## LiRhIn2 in Fm-3m
PBEsol results
formation energy: -0.44 eV/atom

## cubic Ti$_{4}$CN$_{3}$ in Pm$\bar{3}$m, uniaxial [110] strain of -1%
PBEsol results
calculated E$_{gap}$: 0.00 eV

## tetragonal SnS$_{2}$ in I4/m, uniaxial [001] strain of +0.75%
PBEsol results
V/N: 26.6 Å3/atom

## TiTaNbO6 in C2/m
SevenNet-0 (machine-learned potential) results
lowest ω$_{opt}$(Γ) (< 0 if imaginary): 33.27 cm⁻¹

## Mg2Zn2S3Se in Pm
r2SCAN+D3(BJ) results
remark: doubtful: it includes the strain energy of another functional's geometry
formation energy: -1.27 eV/atom

## Cd5Se2Te3 in R-3m
PET-MAD-S 1.6 (machine-learned potential) results
formation energy: -0.50 eV/atom

## monoclinic K$_{6}$TaNbSe$_{16}$ in C2, +1% biaxial strain parallel to (001)
PBE results
V/N: 32.0 Å3/atom

## Sc2InGaO6 in R3, -1% uniaxial strain along [0001]
PBEsol results
total energy per atom referenced to zero strain: 0.786 meV/atom
uniaxial stress σ (positive in tension): -1.913 GPa

## rhombohedral LaFeO$_{3}$ in R$\bar{3}$c, ferromagnetic
WC results
magnetic moment per atom: 0.56 μB/atom
experimental value: LaFeO3 (orthorhombic perovskite, Pnma): saturation moment per atom 0.0088 μB (single crystal, in a saturating field, weak ferromagnetic moment of canted antiferromagnet)

## trigonal RuCoNiAl$_{6}$ in P3m1
PBEsol results
formation energy: -0.32 eV/atom

## monoclinic ordered Al$_{0.5}$Ga$_{0.5}$As in Cm
LDA results
theoretical density: 4.579 g cm⁻³
nearest-neighbor distance averaged over all atoms: 2.437 Å

## monoclinic Mn$_{2}$AlP in P2$_{1}$
PBEsol results
N(E) within ~0.2 eV of E$_{F}$: 0.614 states/eV per atom
degree of spin polarisation around E$_{F}$: -27.88 %
largest local spin magnetic moment μ$_{spin}$: 1.278 μB

## orthorhombic PdCoSi in Amm2
revPBE results
magnetic moment per atom: 0.23 μB/atom

## cubic V$_{2}$MnSi in Fm$\bar{3}$m
PBEsol results
V/N: 12.0 Å3/atom

## monoclinic ordered Cs$_{0.5}$Rb$_{1.5}$Se$_{3}$ in Cm, -1.5% biaxial strain parallel to (001)
PBEsol results
remark: doubtful
orientationally averaged effective hole mass (harmonic average): 1.414 m_0

## trigonal ordered Hf$_{0.5}$Zr$_{0.5}$S$_{2}$ in P$\bar{3}$m1
HSE06 results
calculated smallest valence-to-conduction band gap at the same k-point: 2.299 eV

## trigonal ordered GaP$_{0.5}$As$_{0.5}$ in P3m1
PBE results
remark: without LO-TO splitting
highest phonon wavenumber at q = 0 (without LO–TO splitting): 336 cm⁻¹

## cubic Mo$_{6}$GaAs in Pm$\bar{3}$, -2% biaxial strain parallel to (001)
PBE results
calculated E$_{gap}$: 0.00 eV

## wurtzite InN in P63mc
PBEsol results
lowest ω$_{opt}$(Γ) (< 0 if imaginary): 83.49 cm⁻¹

## CuAu-type In$_{0.5}$Ga$_{0.5}$As, -1.5% biaxial strain parallel to (001)
PBE results
total energy per atom referenced to zero strain: 3.300 meV/atom
mean biaxial stress (tension positive): -1.313 GPa

## trigonal Sn$_{2}$GeTe$_{3}$ in P$\bar{3}$m1, uniaxial [0001] strain of +2%
PET-MAD-S 1.6 (machine-learned potential) results
V/N: 30.7 Å3/atom

## rhombohedral ordered Si$_{2.5}$Ge$_{0.5}$C$_{2}$ in R3m, at 12 GPa
r2SCAN results
remark: doubtful: the cell's symmetry or starting geometry may have kept it from a lower structure
N(E) within ~0.2 eV of E$_{F}$: 0.171 states/eV per atom

## B-Ta$_{2}$O$_{5}$, shear strain of +4.5% between the [001] and [010] directions
r2SCAN results
nearest-neighbor distance averaged over all atoms: 1.890 Å
smallest first-neighbour distance of tantalum: 1.833 Å
distance from tantalum to the furthest atom in its first coordination sphere: 2.245 Å

## GaI$_{3}$, two-dimensional structure, constrained to the InI$_{3}$ lattice
r2SCAN results
lowest ω$_{opt}$(Γ) (< 0 if imaginary): -40.71 cm⁻¹